DFT results

[r²SCAN] ZnCdTi3O8 [R3m]: CBM effective mass = 0.75 m_e